Simulation summary

crystal, space group, method, result
Zr2PNO5F6, I41md, hybrid DFT (HSE06), calculated E_g (direct) 2.85 eV; calculated band gap including spin-orbit coupling 2.84 eV
Dy2Mn3Si5, P4/mnc, DFT (r2SCAN), shear elastic modulus 92 GPa; tensile modulus 214 GPa
ZrTiSi, I4/mmm, "the learned potential PET-MAD, at its own relaxed structure and not DFT's", MLIP-relaxed volume 17.75 Å³ per atom; formation energy ΔE_f with structures relaxed and evaluated by a machine-learned interatomic potential -0.816 eV per atom; MLIP energy above competing phases (MLIP-relaxed structures) 19 meV atom⁻¹
FeAl12, Im-3, DFT (r2SCAN), atomic volume 15.8 Å³ per atom